BaInSiH in P3m1 / r²SCAN / in-plane (ab) electron effective mass 0.25 m_e / me*[001] 0.62 m_e
Li4TiSe4 in I-42m / HSE06 / calculated lowest direct bandgap 3.40 eV / calculated electronic band gap Eg with SOC included 2.89 eV